r2SCAN+U+rVV10 predicts that KTl2WCl8 [P2/m] has a NN W–Cl separation of 2.29 Å, a NN Tl–Cl separation of 2.87 Å and a NN K–Cl separation of 3.13 Å.
r²SCAN gives Y2AgAu2 [P4/mbm] a NN Y–Au separation of 2.90 Å and a NN Ag–Au separation of 3.06 Å.
r²SCAN gives Sn4O(PO4)2 [P-1] a NN P–O separation of 1.51 Å and a NN Sn–O separation of 2.06 Å.
r2SCAN+U+rVV10 gives K2VBr6 [C2/m] a NN V–Br separation of 2.47 Å and a NN K–Br separation of 3.37 Å.